Simulation summary

Q: What does DFT (r2SCAN) give for an AgSn4Sb5(001) slab in I4/mmm (15.0 Å film)?
A: The electronic DOS in a window of about ±0.2 eV centered on the Fermi energy is 0.412 states/eV per atom.

Task: estimate the HSE12 result for a (110) surface slab of Zr2MnRh (about 11 Å thick, with Fe for the outermost Mn).
Answer: electronic DOS in a window of about ±0.2 eV centered on the Fermi energy 0.359 states/eV per atom